Calculations on CaMgCl4 (P2/m) with PBE+D3(BJ) yield an energy per atom referenced to the P-3m1 atomic arrangement of -14.11 meV per atom.